## U₂La₂BaO₁₀ (space group R-3m)
r2SCAN meta-GGA results
magnetic moment: 0.00 μB per atom

## Sr₂AsF (space group P2₁/c)
r2SCAN meta-GGA results
magnetic moment: 0.00 μB per atom

## NaInCr₂O₈·2H₂O (space group C2/m)
r2SCAN meta-GGA results
magnetic moment: 0.00 μB per atom

## PbAg₂BaS₄ (space group I222)
HSE06 hybrid DFT results
magnetic moment: 0.00 μB per atom